| Formula | Symmetry | Case | Method | Energy of ordering from the cluster expansion of a machine-learned force field [meV atom⁻¹] |
|---|---|---|---|---|
| LiPa3O8 (lithium protactinium oxide) | Pm-3m, cubic | pair: Li Pa | PET-MAD, in a cluster expansion on structures that the potential relaxed and DFT didn't | 29 |